Calculated properties

We ran r²SCAN on Sb-site-doped InSb (F-43m) with 9.0×10²⁰ Si atoms per cm³ (6.25% of that sublattice) (periodic impurity array (q = 0), undoped r2SCAN+rVV10 latt. params., w/o SOC) (remark: the same calculation in HSE06 missed its lab check) and found that its absorption-edge blueshift is 0.611 eV, its hole optical mass is 0.402 m₀ and its unscreened plasma frequency is 1.76 eV. When the band of the umbrella of CH3 bonded to C (mixed with the bend of CH bonded to two C and Ru; C-C stretch of CH bonded to two C and Ru; one mode per cell) at the reacting site after the step O-H* + Ru(EtCp)(dmpd) → O-Ru(EtCp)* + Hdmpd (dmpd = 2,4-dimethylpentadienyl) on hydroxylated m-HfO₂(1̄11) with 2.3 terminal and 2.3 bridging OH groups per nm² (cell area 1.3 nm²) is calculated with r2SCAN+rVV10 (remark: not checked against measurements; the product may have lower forms), the I_IR per cell (E ⊥ surface) is 0.5 km/mol. We ran DD-PBE0 on HSE06 geometries on O on N's site next to Si on N's site in beta-Si3N4 [P63/m] (charge -1, spin 1/2, on the N site with 3 Si at a mean 1.74 Å and the N site with 3 Si at a mean 1.74 Å, about C1 symmetry, nucleus: Si with 1 O at 1.66 Å, 2 N at 1.73 to 1.75 Å and 1 Si at 2.17 Å, 3.22 Å from the atom with the most spin) (remark: the isotropic part lacks core polarization) and found that its ²⁹Si isotropic hf coupling (A_xx + A_yy + A_zz)/3 is -29.5 MHz and its ²⁹Si anisotropic hyperfine parameter b (with A∥ = a + 2b) is -3.61 MHz. We ran CCSD(T)//ωB97X-D3(BJ) on gaseous MoCp(OMe) (name: (cyclopentadienyl)(methoxo)molybdenum) (remark: not checked against measurements) and found that its vertical IE is 6.17 eV, its adiabatic ionisation potential (AIP) is 5.97 eV, its vertical electron affinity EA_v is 0.50 eV, its adiabatic electron affinity is 0.57 eV and its first VDE of the corresponding monoanion is 0.55 eV.